- scandium aluminate (ScAlO3) in #8: PBE lattice parameter a 12.65 Å, cell parameter along the b axis 3.140 Å, c lattice constant 5.963 Å, angle β between the conventional lattice vectors a and c 104.5 °
- TaWN2 in #156, (11-20)-oriented surface, d_slab = 7.6 Å: PBEsol work function φ 3.73 eV
- W3Ge2Si4 in #12, (100)-oriented surface, d_slab = 8.0 Å: PBE N(E) within ~0.2 eV of E_F 0.647 states/eV per atom
- NaCl-type yttrium arsenide, (001)-oriented surface, d_slab = 14.6 Å: PBE N(E) within ~0.2 eV of E_F 0.094 states/eV per atom